Calculated properties

SOGGA gives CaS3 (space group Aea2) (remark: doubtful) an average ε_∞ of 6.964 and an isotropically averaged refractive index n(λ → ∞) of 2.639.
r²SCAN gives CsRbLi₂I₄ (space group Imm2, no. 44) an average ε_∞ of 2.918 and an isotropically averaged refractive index n(λ → ∞) of 1.708.
LDA predicts that YLuPBiO₈ (space group I-4m2, no. 119) (remark: doubtful) has an average ε_∞ of 4.379 and an isotropically averaged refractive index n(λ → ∞) of 2.093.
r2SCAN+D3(BJ) predicts that scheelite-type LuAsO₄ has an average ε_∞ of 3.786, an isotropically averaged refractive index n(λ → ∞) of 1.946 and an extraordinary minus ordinary refractive index of -0.046.
GGA-PBEsol predicts that AuCd₂AlS₄ (space group I-42m, no. 121) (remark: doubtful) has an average ε_∞ of 7.372 and an isotropically averaged refractive index n(λ → ∞) of 2.715.
r²SCAN gives BaCdOPo (space group P63mc) (remark: doubtful: two programs disagree under PBEsol) an average ε_∞ of 6.439 and an isotropically averaged refractive index n(λ → ∞) of 2.538.
LDA gives Cs2MgI2Br2 (space group I4/mmm) an average ε_∞ of 3.332, an isotropically averaged refractive index n(λ → ∞) of 1.825 and an extraordinary minus ordinary refractive index of 0.003.
GGA-PBEsol predicts that LaScCu₂O₄ (space group P-3m1, no. 164) (keeping the YScCu₂O₄ lattice) has an average ε_∞ of 6.000, an isotropically averaged refractive index n(λ → ∞) of 2.449 and an extraordinary minus ordinary refractive index of -0.108.
LDA gives KNaAsH (space group P3m1, no. 156) (remark: doubtful) an average ε_∞ of 5.803 and an isotropically averaged refractive index n(λ → ∞) of 2.409.
r2SCAN+D3(BJ)-ATM predicts that Y₄Te₃S₄ (space group C2/m, no. 12) has an average ε_∞ of 7.439 and an isotropically averaged refractive index n(λ → ∞) of 2.728.
SG4 gives Cu₂InBSe₄ (space group I-4, no. 82) (remark: doubtful) an average ε_∞ of 11.38 and an isotropically averaged refractive index n(λ → ∞) of 3.373.
r²SCAN gives Hf₅SnSe₁₂ (space group F222, no. 22) (remark: doubtful) an average ε_∞ of 10.44 and an isotropically averaged refractive index n(λ → ∞) of 3.231.